DFT results

Within hybrid DFT (HSE06), a film with its surfaces parallel to the (010) planes of CdMgTe5Zn3 (~9 Å thick, indexed on the ordered crystal's axes, outermost Te replaced by S) is found to have a calculated Eg of 2.40 eV.

Within hybrid DFT (HSE06), the (010) surface of MgCoAs (Pnma) (5.9 Å film) is found to have a calculated Eg of 0.00 eV.

Within hybrid DFT (HSE06), Ag2AlAu5(100) surface (Pbam) (8.4 Å slab) is found to have a calculated Eg of 0.00 eV.

Cl3FrTl2(100) surface (I4/mmm) (9.4 Å slab) was studied in N12-SX, where its calculated Eg equals 4.35 eV.